Compound, Symmetry, System, Theory, Remark, Result
clean W(110) surface, -, "reaction CoCp2 → C10H9Co* + H* (by C-H scission; CoCp2 = bis(cyclopentadienyl)cobalt), 1.13 nm² periodic slab, gas held at 10 Pa", transition-state theory on r²SCAN+rVV10, this method missed its lab check on sticking probabilities, log10 of the reaction probability per collision (250 °C) 0.0
oxidation of the Si-Si bond in the silicon cluster model Si(SiH3)(OH)2-SiH3 by aqueous H2O2/HCl, -, "3 extra explicit H2O, preassociated etchant at 1 mol/L, multistep oxidation", PBE0-D3(BJ)/SMD//B3LYP-D4, "this method missed its lab check; in ωB97M-V/SMD it lies below a neighboring minimum, so is no barrier from that side", "Gibbs energy of the first transition state relative to the separated reactants (Si-O forms and H transfer, 25 °C) 56.1 kJ/mol"
clean Pt(111) surface, -, "one impact of a neutral 14.3 eV Xe atom, θi = 45° from the normal, impact parameters b1 = 1.61 Å and b2 = 1.20 Å (both top-layer Pt), Ts = 0 K, depth = 0 at the topmost host atom, negative above", r²SCAN molecular dynamics, "one trajectory, not a mean", distance from the projectile to its nearest atom (at 1.3 fs) 4.44 Å; distance from the projectile to its nearest atom (at 16.5 fs) 3.91 Å; distance from the projectile to its nearest atom (at 30.6 fs) 3.37 Å; distance from the projectile to its nearest atom (at 44.7 fs) 2.87 Å; distance from the projectile to its nearest atom (at 59 fs) 2.46 Å; distance from the projectile to its nearest atom (at 73.9 fs) 2.24 Å
gaseous BMe2(NHtBu), -, name: (tert-butylamino)dimethylborane, binary-encounter-Bethe (BEB) theory on Hartree-Fock orbitals with an ωB97M-V threshold, not checked against measurements, "electron-impact ionization rate coefficient (Maxwellian electrons, kT = 2 eV) 3.2e-16 m³/s; electron-impact ionization rate coefficient (Maxwellian electrons, kT = 3 eV) 2.9e-15 m³/s; electron-impact ionization rate coefficient (Maxwellian electrons, kT = 5 eV) 2.2e-14 m³/s; electron-impact ionization rate coefficient (Maxwellian electrons, kT = 10 eV) 1.3e-13 m³/s"
clean Mo(110) surface, -, "C atom (in C10H14CuO4; bonded to O and 2 C, and to Mo of the surface; one of 2 alike) of the adsorbed product of the step Cu(acac)2 → Cu(acac)* + acac*, at a coverage of 0.89/nm²", r²SCAN+rVV10, the product may have lower forms, bond length C-O 1.37 Å; shortest bond length C-C 1.46 Å; longest bond length C-C 1.51 Å; bond length C-Mo (to the surface) 2.53 Å; height above the adsorbate-free surface's top heavy atom 2.1 Å
gaseous TiHCl2, -, name: dichlorohydridotitanium, ωB97M-V without VV10//ωB97X-D3(BJ), not checked against measurements, mean static electronic polarizability 10.0 Å³
"thermal ALD of PtSi on Si-terminated PtSi(011) (axes b < a < c) from Pt(CH3)3Cp, then SiH3Cl", -, "doses: 10 Pa for 2 s then 100 Pa for 10 s, with 5 s purges", a mean-field microkinetic model on r²SCAN+rVV10//rev-vdW-DF2 (worse than guessing on published processes), "this model missed its lab check; the model has no sink for the precursor's carbon, so any that stays limits growth; saturation is unsure, as dense layers rebuild the surface; no growth of PtSi, with solid SiC favoured; that may be false, as this functional puts deposition too far uphill", net Pt growth per cycle (100 °C) 0.00 atoms/nm²; net Si growth per cycle (100 °C) 0.00 atoms/nm²; net Pt growth per cycle (200 °C) 0.00 atoms/nm²; net Si growth per cycle (200 °C) 0.00 atoms/nm²; net Pt growth per cycle (300 °C) 0.00 atoms/nm²; net Si growth per cycle (300 °C) 0.00 atoms/nm²
Ta-site Ti in amorphous Ru37Ta37N26, -, averaged over sites, PBEsol on r²SCAN geometries, not checked against measurements; a learned potential made the glass; only 2 sites gave a value, substitution energy (against bulk Ti and bulk Ta) -0.65 eV
tetragonal yttrium dicarbide, -, "(001) single crystal, transport along [100], fully diffuse surface scattering (p = 0)", r²SCAN + a Boltzmann size-effect model, not checked against measurements; its bulk resistivity comes from a calculation that missed its lab check, square-wire resistivity at 295 K (5 nm wide) 48.9 μΩ cm; square-wire resistivity at 295 K (10 nm wide) 32.5 μΩ cm; square-wire resistivity at 295 K (20 nm wide) 24.5 μΩ cm
clean Rh(111) surface, -, "O atom (bonded to S, and to Rh of the surface) of intact adsorbed SO2, at a coverage of 1.01/nm²", r²SCAN+rVV10, -, bond length O-S 1.53 Å; bond length O-Rh (to the surface) 2.14 Å; height above the adsorbate-free surface's top heavy atom 2.1 Å
gas-phase reaction Ti(N(CH3)2)2Cl2 → Ti(CH3NCH2)(N(CH3)2)Cl2 + H, -, -, rev-vdW-DF2//PBE0-D3(BJ), not checked against measurements, reaction enthalpy at 298 K 343.9 kJ/mol
reaction MoH2Cp2* → MoHCp2* + H* on Si-terminated tetragonal MoSi2(112) precovered with 15.7 Si per nm², -, 1.65 nm² surface supercell, harmonic transition-state theory on rev-vdW-DF2, "this method missed its lab check on clean surfaces' barriers; the surface itself rearranges; the layer rearranges into a lower form than its reference; an adsorbed state may be short-lived; the barrier may be far too high, as the path may not begin at the reactant's lowest pose; the search may have missed a lower arrangement of the layer; the layer is metastable; may be too fast, as any rise to the separated fragments isn't counted", log10 of the forward rate constant in s⁻¹ (200 °C) -0.9; log10 of the forward rate constant in s⁻¹ (300 °C) 1.5; log10 of the forward rate constant in s⁻¹ (400 °C) 3.2
ZnO (space group P63mc) doped with 2.6×10²¹ cm⁻³ Ti (6.25% of the Zn sublattice), -, "periodic neutral impurities, r2SCAN lattice of the undoped host, spin-orbit coupling neglected", TASK on r²SCAN geometries, "the same calculation in HSE06 missed its lab check; dopant states pin the Fermi level, so the carrier count is an estimate", computed change in the band gap on doping (between the host-like band edges) -0.013 eV
a-Si3N4 slab terminated by NH2 (4.3 nm⁻²) and NH (4.3 nm⁻²), -, "bis(cyclopentadienyl)ruthenium adsorbed on a full inhibitor layer of acetic acid (bound by AcOH + NH2* → C2H3O2* + NH3; 4.3 per nm²), 1.16 nm² periodic slab, gas held at 10 Pa", transition-state theory on ωB97M-V//r²SCAN+rVV10, not checked against measurements; one patch of a glass that a learned potential made; the slab has a lower form; with estimated vibrations, "log10 of the equilibrium fractional coverage by the intact molecule, ignoring reactions (250 °C) -4.9"
amorphous SiO2 surface carrying 4.1 × 10¹⁴ OH/cm², -, "band of the bend of OH bonded to Si (the highest in wavenumber of 4 such; one mode per cell), 1.5 nm² supercell", r²SCAN+rVV10, "such values missed their lab check in r2SCAN+rVV10; one small patch, and a learned potential made the glass", harmonic wavenumber 1143 cm-1; harmonic wavenumber with D in place of H 831 cm-1
free-standing 2H-MoSe2 monolayer with Se at the Mo site, -, -, r²SCAN+rVV10 with spin–orbit coupling, an unsure charge correction; such values missed their lab check, transition level above valence band (-1/-2) 2.09 eV; transition level below conduction band (-1/-2) -0.62 eV; transition level relative to the vacuum level (-1/-2) -3.39 eV
"In-Ga-Zn oxide (amorphous, 1:3:2 metal atomic ratio)", -, "O atom (bonded to 2 In and 1 Zn at 1.92 to 2.11 Å), undefected host, quenched structure no. 5", r²SCAN with semicore states, such values missed their lab check; a learned potential made the glass, quadrupole coupling C_Q of ¹⁷O 5.33 MHz
the reaction CH2CHCHCH2O* → CH2CHCHCH2* + O* on Ru(10-15), -, -, rev-vdW-DF2, not checked against measurements, reaction energy (each species adsorbed separately) -1.21 eV
gaseous MoHCl, -, name: chlorohydridomolybdenum, ωB97M-V//ωB97X-D3(BJ), -, Mo 4d share of the orbital emptied by vertical ionization 59 %; Mo 5s share of the orbital emptied by vertical ionization 28 %; Cl 3p share of the orbital emptied by vertical ionization 9 %; root-mean-square radius of the orbital emptied by vertical ionization 1.5 Å
reaction MnO2F(g) + e⁻ → MnOF⁺(g) + O⁻(g) + e⁻, -, -, r²SCAN-D4//ωB97X-D3(BJ), not checked against measurements; a ground state's spin is unsure, thermochemical threshold energy at 0 K 13.14 eV
polar o-phase (Pca21) ZrO2 (100) film with 2 layers of metal ions and vacuum on both sides, -, "polar axis along c, 2 O per surface replaced by 2 F each, per 26 Å² cell", r²SCAN+rVV10, not checked against measurements, polar displacement in the film's middle as a share of the bulk's (along the bulk's direction) 104 %; polar displacement of the cations relative to the anions in the film's middle (in-plane magnitude) 0.300 Å; polar displacement of the cations relative to the anions in the film's middle (out-of-plane magnitude) 0.000 Å
niobium arsenide, I41md, "unsupported (100) film with a thickness of 0.69 nm, made, 4 monolayers, 300 K, transport along [010]", PBEsol on rescaled r²SCAN geometries, not checked against measurements; a slightly lower magnetic state may exist, ballistic conductance per width (Fermi level shifted by -0.2 eV) 3.70 G₀/nm; ballistic conductance per width (Fermi level shifted by -0.1 eV) 4.51 G₀/nm; ballistic conductance per width (Fermi level shifted by +0.1 eV) 3.22 G₀/nm; ballistic conductance per width (Fermi level shifted by +0.2 eV) 3.23 G₀/nm
solution-phase equilibrium [Cr(OH)2(H2O)4]⁺ ⇄ [Cr(OH)3(H2O)3] + H⁺ (solvent: water), -, -, ωB97M-V/SMD//B3LYP-D4 with no outer waters and a literature proton hydration energy, this method missed its lab check; the method's mean absolute error on like measurements is 4.1 log units, pKa at 25 °C 5.8; standard Gibbs energy of reaction at 25 °C 33.3 kJ/mol
"organosilicate glass (SiCOH) in porous form (methyl:Si = 2:3, cell formula Si27C18O45H54)", -, "one N2 molecule, bottleneck of one cell, d(center–nearest atom) = 2.56 Å in the unperturbed host, guest–host d_min = 2.81 Å for N···H", r²SCAN on r²SCAN+rVV10 geometries, "not checked against measurements; the glass is a bond-switching model; a lower path may be missing; the top is approximate, as no saddle converged", "barrier to permeation (highest point of the easiest path through the glass, relative to the free gas) 0.00 eV; barrier to diffusion (highest point of the easiest path through the glass, relative to the lowest site) 0.09 eV"
reaction Mo(N(CH3)2)3(NH3)* → Mo(N(CH3)2)3* + NH3* on Mo/N-terminated β-Mo2N(001), -, -, rev-vdW-DF2, -, Mo-N distance in the transition state (breaking bond) 2.80 Å; magnitude of the transition state's imaginary frequency (rigid slab) 187 cm-1; net Bader charge on the adsorbate in the transition state -0.18 e; zero-point correction to the forward barrier -0.01 eV
"hydroxyl-terminated α-Al2O3(0001) (bridging OH, 15.3 nm⁻²)", -, "ordered monolayer of the aminosilane C10H17NSi (O-H* + R-SiMe2(NMe2) → O-SiMe2R* + HNMe2, R = phenyl), 2.04 molecules/nm², 2 per cell", optB88-vdW on rev-vdW-DF2 geometries, not checked against measurements, "reaction energy per molecule (from the uncoated surface and the gas, negative if favourable) -0.94 eV"
amorphous HfO2 with 6.7 OH per nm², -, "inhibitor layer of (tert-butyl)(dimethylamino)dimethylsilane (bound by SiMe2(tBu)(NMe2) + H* → SiC6H15* + C2H7N), 1.19 nm² cell", r²SCAN+rVV10, this method missed its lab check on layers' densities and losses; one patch of a glass that a learned potential made; this layer may not form, reaction energy per added molecule (from 0 to 0.8 per nm²) -1.10 eV; reaction energy per added molecule (from 0.8 to 1.7 per nm²) -1.22 eV; reaction energy per added molecule (from 1.7 to 2.5 per nm²) 0.10 eV
the gas-phase dissociative ionization e⁻ + CHClI → CHI⁺ + Cl + 2 e⁻, -, -, PBE0-D3(BJ)//ωB97X-D3(BJ), not checked against measurements, thermochemical threshold energy at 0 K 12.45 eV
"wz-Al0.67Sc0.33N:Zn,Si with 2.08% Zn and 2.08% Si as percentages of all cation sites", -, "unstressed, disorder represented by a single Al30Sc16SiZnN48 quasirandom cell", HSE06, the same calculation in r2SCAN+rVV10 missed its lab check, electromechanical coupling kt² 21.1 %
gas-phase dissociative ionization e⁻ + SbH2Me → SbH2 + CH3⁺ + 2 e⁻, -, -, r²SCAN-D4//ωB97X-D3(BJ), not checked against measurements, thermochemical threshold energy at 0 K 12.33 eV
gaseous SnF(NH2)3, -, name: triamidofluorotin, PBE0-D3(BJ)//ωB97X-D3(BJ), not checked against measurements, vertical ionization energy 9.70 eV; adiabatic ionization energy 8.85 eV; adiabatic electron affinity 0.54 eV; anion vertical detachment energy 2.01 eV
amorphous In-Ga-Zn oxide (In:Ga:Zn = 2:1:2), -, "O atom (neighbours Ga at 1.85 Å (which has 4 O), Zn at 1.93 Å (4 O), Zn at 2.05 Å (4 O), Zn at 2.12 Å (4 O); 3.62 Å from the defect) at an O vacancy holding one H (charge +1; as H on metal; the missing O was bonded to 1 In, 1 Ga and 1 Zn; nearest metals Ga at 1.6 Å, Zn at 2.0 Å, In at 2.4 Å, Zn at 3.5 Å and Zn at 3.7 Å)", r²SCAN ΔSCF, "not checked against measurements; a learned potential made the glass; without the cell's charged background, about 0.2 eV higher per unit of positive charge", core-level O 1s binding-energy shift (relative to its element's mean in the defect-free film) 0.88 eV